{"formula": "SiI₄* on Si-terminated TiSi(210) (cell axes b < c < a)", "xc": "detailed balance with unit sticking on r2SCAN+rVV10//rev-vdW-DF2", "remark": "the same calculation in rev-vdW-DF2 missed its lab check on binding energies; an adsorbate has partly split; some starts fell apart, so it may be short-lived", "desorption rate constant at 200 °C, log10(k/s⁻¹)": -11.1, "desorption rate constant at 300 °C, log10(k/s⁻¹)": -6.4, "desorption rate constant at 400 °C, log10(k/s⁻¹)": -3.1}
{"formula": "AlH2(iPr-amd) adsorbed on Al/Ni-terminated NiAl(110)", "case": "iPr-amd: N,N'-diisopropylacetamidinate", "xc": "detailed balance with unit sticking on RPBE//rev-vdW-DF2", "remark": "the same calculation in rev-vdW-DF2 missed its lab check on binding energies", "desorption rate constant at 200 °C, log10(k/s⁻¹)": 7.2, "desorption rate constant at 300 °C, log10(k/s⁻¹)": 9.1, "desorption rate constant at 400 °C, log10(k/s⁻¹)": 10.4}
{"formula": "adsorbed CH₃CH₂CH₃ on Si-terminated tetragonal MoSi₂(112)", "xc": "detailed balance with unit sticking on r2SCAN+rVV10//rev-vdW-DF2", "remark": "the same calculation in rev-vdW-DF2 missed its lab check on binding energies", "desorption rate constant at 200 °C, log10(k/s⁻¹)": 12.0, "desorption rate constant at 300 °C, log10(k/s⁻¹)": 12.5, "desorption rate constant at 400 °C, log10(k/s⁻¹)": 12.7}
{"formula": "(CH3)3CNH2 adsorbed on Ir(111)", "xc": "detailed balance with unit sticking on r2SCAN+rVV10//rev-vdW-DF2", "remark": "the same calculation in rev-vdW-DF2 missed its lab check on binding energies", "desorption rate constant at 200 °C, log10(k/s⁻¹)": -1.1, "desorption rate constant at 300 °C, log10(k/s⁻¹)": 2.1, "desorption rate constant at 400 °C, log10(k/s⁻¹)": 4.4}
{"formula": "CH₃CH(CH₃)NCHCH₃ adspecies on the Al termination of CuAl₂(001) (theta phase)", "xc": "detailed balance with unit sticking on RPBE//rev-vdW-DF2", "remark": "the same calculation in rev-vdW-DF2 missed its lab check on binding energies", "desorption rate constant at 200 °C, log10(k/s⁻¹)": 10.4, "desorption rate constant at 300 °C, log10(k/s⁻¹)": 11.9, "desorption rate constant at 400 °C, log10(k/s⁻¹)": 12.9}
{"formula": "SiH₄ adsorbed on the Mo(110) surface", "xc": "detailed balance with unit sticking on rev-vdW-DF2", "remark": "this method missed its lab check on binding energies; some starts fell apart, so it may be short-lived", "desorption rate constant at 200 °C, log10(k/s⁻¹)": -10.3, "desorption rate constant at 300 °C, log10(k/s⁻¹)": -5.7, "desorption rate constant at 400 °C, log10(k/s⁻¹)": -2.6}
{"formula": "N2 adsorbed on N-terminated ε-TaN(10-11)", "xc": "detailed balance with unit sticking on optB88-vdW//rev-vdW-DF2", "remark": "the same calculation in rev-vdW-DF2 missed its lab check on binding energies", "desorption rate constant at 200 °C, log10(k/s⁻¹)": -1.9, "desorption rate constant at 300 °C, log10(k/s⁻¹)": 1.3, "desorption rate constant at 400 °C, log10(k/s⁻¹)": 3.6}
{"formula": "adsorbed [Ru(acac)3] on the (0001) surface of ruthenium", "case": "acac: acetylacetonate", "xc": "detailed balance with unit sticking on rev-vdW-DF2", "remark": "this method missed its lab check on binding energies; an adsorbed state has a lower form, perhaps behind a barrier", "desorption rate constant at 200 °C, log10(k/s⁻¹)": -11.2, "desorption rate constant at 300 °C, log10(k/s⁻¹)": -5.2, "desorption rate constant at 400 °C, log10(k/s⁻¹)": -1.1}
{"formula": "Al(CH₃)I₂ adsorbed on the (110) facet of Al₃Ti with Al as the terminating layer", "xc": "detailed balance with unit sticking on RPBE//rev-vdW-DF2", "remark": "the same calculation in rev-vdW-DF2 missed its lab check on binding energies; some starts fell apart, so it may be short-lived", "desorption rate constant at 200 °C, log10(k/s⁻¹)": 7.1, "desorption rate constant at 300 °C, log10(k/s⁻¹)": 8.8, "desorption rate constant at 400 °C, log10(k/s⁻¹)": 10.0}
{"formula": "NH₃ adsorbed on the Cu(111) surface", "xc": "detailed balance with unit sticking on RPBE//rev-vdW-DF2", "remark": "the same calculation in rev-vdW-DF2 missed its lab check on binding energies", "desorption rate constant at 200 °C, log10(k/s⁻¹)": 13.5, "desorption rate constant at 300 °C, log10(k/s⁻¹)": 13.7, "desorption rate constant at 400 °C, log10(k/s⁻¹)": 13.8}
{"formula": "AlF₃ adsorbed on the Rh(211) surface", "xc": "detailed balance with unit sticking on r2SCAN+rVV10//rev-vdW-DF2", "remark": "the same calculation in rev-vdW-DF2 missed its lab check on binding energies; the slab's lower magnetic state isn't used", "desorption rate constant at 200 °C, log10(k/s⁻¹)": -7.1, "desorption rate constant at 300 °C, log10(k/s⁻¹)": -3.1, "desorption rate constant at 400 °C, log10(k/s⁻¹)": -0.4}
{"formula": "CpH adsorbed on Si-terminated CoSi2(111)", "xc": "detailed balance with unit sticking on r2SCAN+rVV10//rev-vdW-DF2", "remark": "the same calculation in rev-vdW-DF2 missed its lab check on binding energies", "desorption rate constant at 200 °C, log10(k/s⁻¹)": 4.5, "desorption rate constant at 300 °C, log10(k/s⁻¹)": 6.9, "desorption rate constant at 400 °C, log10(k/s⁻¹)": 8.6}
{"formula": "Cl adatom on the Al-terminated (100) surface of RuAl", "xc": "detailed balance with unit sticking on r2SCAN+rVV10//rev-vdW-DF2", "remark": "the same calculation in rev-vdW-DF2 missed its lab check on binding energies", "desorption rate constant at 200 °C, log10(k/s⁻¹)": -30.5, "desorption rate constant at 300 °C, log10(k/s⁻¹)": -22.7, "desorption rate constant at 400 °C, log10(k/s⁻¹)": -17.3}
{"formula": "CO adsorbed on Si-terminated MnP-type RhSi(011) (axes b < a < c)", "xc": "detailed balance with unit sticking on RPBE//rev-vdW-DF2", "remark": "the same calculation in rev-vdW-DF2 missed its lab check on binding energies", "desorption rate constant at 200 °C, log10(k/s⁻¹)": 8.1, "desorption rate constant at 300 °C, log10(k/s⁻¹)": 9.4, "desorption rate constant at 400 °C, log10(k/s⁻¹)": 10.4}
{"formula": "AlH(CH₃)Cl on Al-terminated γ-TiAl(110)", "xc": "detailed balance with unit sticking on r2SCAN+rVV10//rev-vdW-DF2", "remark": "the same calculation in rev-vdW-DF2 missed its lab check on binding energies; the slab's lower magnetic state isn't used", "desorption rate constant at 200 °C, log10(k/s⁻¹)": -2.9, "desorption rate constant at 300 °C, log10(k/s⁻¹)": 0.6, "desorption rate constant at 400 °C, log10(k/s⁻¹)": 3.1}
{"formula": "CO₂ adsorbed on HfN(100) exposing both Hf and N atoms", "xc": "detailed balance with unit sticking on r2SCAN+rVV10//rev-vdW-DF2", "remark": "the same calculation in rev-vdW-DF2 missed its lab check on binding energies; the program warned about an electronic state", "desorption rate constant at 200 °C, log10(k/s⁻¹)": -6.4, "desorption rate constant at 300 °C, log10(k/s⁻¹)": -2.5, "desorption rate constant at 400 °C, log10(k/s⁻¹)": 0.2}
{"formula": "CH₃NCH₂* on Si-terminated HfSi(210) (cell axes b < c < a)", "xc": "detailed balance with unit sticking on optB88-vdW//rev-vdW-DF2", "remark": "the same calculation in rev-vdW-DF2 missed its lab check on binding energies", "desorption rate constant at 200 °C, log10(k/s⁻¹)": 1.0, "desorption rate constant at 300 °C, log10(k/s⁻¹)": 4.0, "desorption rate constant at 400 °C, log10(k/s⁻¹)": 6.0}
{"formula": "HF adsorbed on CoSi(100) exposing both Co and Si atoms", "xc": "detailed balance with unit sticking on r2SCAN+rVV10//rev-vdW-DF2", "remark": "the same calculation in rev-vdW-DF2 missed its lab check on binding energies; the slab's lower magnetic state isn't used", "desorption rate constant at 200 °C, log10(k/s⁻¹)": 10.2, "desorption rate constant at 300 °C, log10(k/s⁻¹)": 10.8, "desorption rate constant at 400 °C, log10(k/s⁻¹)": 11.2}
{"formula": "cyclo-C(CH₂)CHCHCHCH_ads at the Al/Sc-terminated Al₃Sc(111) surface", "xc": "detailed balance with unit sticking on optB88-vdW//rev-vdW-DF2", "remark": "the same calculation in rev-vdW-DF2 missed its lab check on binding energies", "desorption rate constant at 200 °C, log10(k/s⁻¹)": -7.4, "desorption rate constant at 300 °C, log10(k/s⁻¹)": -3.0, "desorption rate constant at 400 °C, log10(k/s⁻¹)": 0.0}
{"formula": "SiH₃Cl adsorbed on the (111) facet of NiSi₂ with Si as the terminating layer", "xc": "detailed balance with unit sticking on optB88-vdW//rev-vdW-DF2", "remark": "the same calculation in rev-vdW-DF2 missed its lab check on binding energies", "desorption rate constant at 200 °C, log10(k/s⁻¹)": 11.6, "desorption rate constant at 300 °C, log10(k/s⁻¹)": 12.1, "desorption rate constant at 400 °C, log10(k/s⁻¹)": 12.4}
{"formula": "Ni(CH₂CHCH₂)₂ adsorbed on NiSi(111) exposing both Ni and Si atoms", "xc": "detailed balance with unit sticking on rev-vdW-DF2", "remark": "this method missed its lab check on binding energies", "desorption rate constant at 200 °C, log10(k/s⁻¹)": -15.1, "desorption rate constant at 300 °C, log10(k/s⁻¹)": -9.3, "desorption rate constant at 400 °C, log10(k/s⁻¹)": -5.3}
{"formula": "CH3CH2NHCH3 adsorbed on Ni-terminated δ-Ni2Si(100) (axes b < a < c)", "xc": "detailed balance with unit sticking on RPBE//rev-vdW-DF2", "remark": "the same calculation in rev-vdW-DF2 missed its lab check on binding energies", "desorption rate constant at 200 °C, log10(k/s⁻¹)": 11.5, "desorption rate constant at 300 °C, log10(k/s⁻¹)": 12.5, "desorption rate constant at 400 °C, log10(k/s⁻¹)": 13.1}
{"formula": "SiCl₃OH adsorbed on the (110) facet of Mo₅Si₃ with Si as the terminating layer", "xc": "detailed balance with unit sticking on rev-vdW-DF2", "remark": "this method missed its lab check on binding energies", "desorption rate constant at 200 °C, log10(k/s⁻¹)": 12.1, "desorption rate constant at 300 °C, log10(k/s⁻¹)": 12.9, "desorption rate constant at 400 °C, log10(k/s⁻¹)": 13.4}
{"formula": "surface-bound Ir(CH₂CHCH₂)₃ on IrSi (011) in the b < a < c axis setting, Si-terminated", "xc": "detailed balance with unit sticking on rev-vdW-DF2", "remark": "this method missed its lab check on binding energies", "desorption rate constant at 200 °C, log10(k/s⁻¹)": -4.8, "desorption rate constant at 300 °C, log10(k/s⁻¹)": -0.7, "desorption rate constant at 400 °C, log10(k/s⁻¹)": 2.1}
{"formula": "H₂ adsorbed on the W(110) surface", "xc": "detailed balance with unit sticking on r2SCAN+rVV10//rev-vdW-DF2", "remark": "the same calculation in rev-vdW-DF2 missed its lab check on binding energies", "desorption rate constant at 200 °C, log10(k/s⁻¹)": 8.8, "desorption rate constant at 300 °C, log10(k/s⁻¹)": 9.7, "desorption rate constant at 400 °C, log10(k/s⁻¹)": 10.4}
{"formula": "NH₃ adsorbed on the Ni(111) surface", "xc": "detailed balance with unit sticking on r2SCAN+rVV10//rev-vdW-DF2", "remark": "the same calculation in rev-vdW-DF2 missed its lab check on binding energies", "desorption rate constant at 200 °C, log10(k/s⁻¹)": 5.0, "desorption rate constant at 300 °C, log10(k/s⁻¹)": 6.7, "desorption rate constant at 400 °C, log10(k/s⁻¹)": 7.9}
{"formula": "C2H4 adsorbed on Si-terminated Mo3Si(110)", "xc": "detailed balance with unit sticking on r2SCAN+rVV10//rev-vdW-DF2", "remark": "the same calculation in rev-vdW-DF2 missed its lab check on binding energies", "desorption rate constant at 200 °C, log10(k/s⁻¹)": 7.9, "desorption rate constant at 300 °C, log10(k/s⁻¹)": 9.4, "desorption rate constant at 400 °C, log10(k/s⁻¹)": 10.4}
{"formula": "Al(CH₃O)I₂ adsorbed on the (110) facet of Al₃Ta with Al as the terminating layer", "xc": "detailed balance with unit sticking on RPBE//rev-vdW-DF2", "remark": "the same calculation in rev-vdW-DF2 missed its lab check on binding energies", "desorption rate constant at 200 °C, log10(k/s⁻¹)": -1.4, "desorption rate constant at 300 °C, log10(k/s⁻¹)": 2.0, "desorption rate constant at 400 °C, log10(k/s⁻¹)": 4.4}
{"formula": "SiI2 adsorbed on Si-terminated tetragonal WSi2(112)", "xc": "detailed balance with unit sticking on r2SCAN+rVV10//rev-vdW-DF2", "remark": "the same calculation in rev-vdW-DF2 missed its lab check on binding energies; a pose with a barely broken bond is lower; some starts fell apart, so it may be short-lived", "desorption rate constant at 200 °C, log10(k/s⁻¹)": -11.8, "desorption rate constant at 300 °C, log10(k/s⁻¹)": -6.7, "desorption rate constant at 400 °C, log10(k/s⁻¹)": -3.2}
{"formula": "C₂H₄ adsorbed on CoAl(110) exposing both Al and Co atoms", "xc": "detailed balance with unit sticking on RPBE//rev-vdW-DF2", "remark": "the same calculation in rev-vdW-DF2 missed its lab check on binding energies", "desorption rate constant at 200 °C, log10(k/s⁻¹)": 10.8, "desorption rate constant at 300 °C, log10(k/s⁻¹)": 11.9, "desorption rate constant at 400 °C, log10(k/s⁻¹)": 12.6}
{"formula": "RuO₄ on the Ru/Si-terminated CsCl-type RuSi(110) surface", "xc": "detailed balance with unit sticking on rev-vdW-DF2", "remark": "this method missed its lab check on binding energies", "desorption rate constant at 200 °C, log10(k/s⁻¹)": -32.5, "desorption rate constant at 300 °C, log10(k/s⁻¹)": -23.8, "desorption rate constant at 400 °C, log10(k/s⁻¹)": -17.7}
{"formula": "Al(C₂H₅)₂Cl adsorbed on IrAl(110) exposing both Al and Ir atoms", "xc": "detailed balance with unit sticking on rev-vdW-DF2", "remark": "this method missed its lab check on binding energies", "desorption rate constant at 200 °C, log10(k/s⁻¹)": -2.8, "desorption rate constant at 300 °C, log10(k/s⁻¹)": 1.0, "desorption rate constant at 400 °C, log10(k/s⁻¹)": 3.6}